ordered AlSe0.5S0.5, atomically thin sheet / HSEsol / CBM depth below vacuum 3.86 eV
BiAs2SbSe3Te3, atomically thin sheet / HSE06@PBE (remark: doubtful) / CBM depth below vacuum 4.37 eV
Sb2SeTe2, atomically thin sheet, -0.5% equibiaxial in-plane strain / HSE06@PBE / CBM depth below vacuum 4.12 eV
In4AlGaS6, atomically thin sheet / HSE06@PBE (remark: doubtful) / CBM depth below vacuum 3.94 eV
HfSe2, atomically thin sheet / HSE06 / CBM depth below vacuum 4.77 eV
ordered In0.5Ga0.5S, atomically thin sheet / MS2 (remark: doubtful) / CBM depth below vacuum 4.29 eV
ordered Mo0.75W0.25Se2, atomically thin sheet / rev-vdW-DF2 / CBM depth below vacuum 5.29 eV
GeTe, atomically thin sheet / PBE+SOC / CBM depth below vacuum 3.38 eV
Sn4S5Se3, sheet / PBEsol (remark: doubtful) / CBM depth below vacuum 5.21 eV
InTe, atomically thin sheet / r2SCAN / CBM depth below vacuum 3.78 eV
WTeS, atomically thin sheet / PBEsol / CBM depth below vacuum 3.48 eV
In4Se3S, sheet, +1.6% biaxial strain in its plane / HSE06@PBE (remark: doubtful) / CBM depth below vacuum 4.36 eV
In2Se3, atomically thin sheet / HSE06@PBE / CBM depth below vacuum 5.62 eV
WMoTe4, sheet / HSE06 / CBM depth below vacuum 3.47 eV
InS, atomically thin sheet, uniaxial strain of +1.6% in the sheet plane, transverse to the shortest primitive vector, no Poisson relaxation / PBE / CBM depth below vacuum 4.74 eV
VS2, atomically thin sheet, using the MoS2 cell parameters / HSEsol / CBM depth below vacuum 5.48 eV
HfW2S3Se3, sheet / HSE06@PBE / CBM depth below vacuum 5.07 eV
MoSSe, atomically thin sheet, +2% equibiaxial in-plane strain / vdW-DF-cx (remark: doubtful) / CBM depth below vacuum 4.04 eV
MoWS4, sheet / r2SCAN / CBM depth below vacuum 4.22 eV
ordered Ta0.5Nb0.5SeSI2, atomically thin sheet, uniaxially strained in-plane by +0.75%, normal to a shortest lattice vector / HSE06@PBE / CBM depth below vacuum 3.22 eV
InSe, atomically thin sheet / r2SCAN / CBM depth below vacuum 4.27 eV
KBiCl4, atomically thin sheet, using the AgBiCl4 cell parameters / LDA / CBM depth below vacuum 5.11 eV
GeC, atomically thin sheet, uniaxially strained by +1.6% along a shortest lattice vector, transverse dimensions unchanged / PBEsol / CBM depth below vacuum 2.90 eV
AgBiCl4, sheet / RPBE+D3 / CBM depth below vacuum 4.33 eV
CdI2, atomically thin sheet, +2.25% equibiaxial in-plane strain / PBE / CBM depth below vacuum 4.01 eV
GeBiSbTe4, atomically thin sheet, -1% equibiaxial in-plane strain / WC (remark: doubtful) / CBM depth below vacuum 4.10 eV
ordered Sn0.5Ge0.5Se, atomically thin sheet / PW91 (remark: doubtful) / CBM depth below vacuum 3.77 eV
SbInSe2Te, atomically thin sheet / revPBE+D3(BJ) (remark: doubtful) / CBM depth below vacuum 4.74 eV
V2MoO8, sheet / HSE06 (remark: doubtful) / CBM depth below vacuum 6.88 eV
SrBrI, sheet / PBEsol (remark: doubtful) / CBM depth below vacuum 2.61 eV
AlP, sheet / PBE / CBM depth below vacuum 3.03 eV
GeSc2Se4, atomically thin sheet, -0.75% equibiaxial in-plane strain / r2SCAN+rVV10 (remark: doubtful) / CBM depth below vacuum 5.00 eV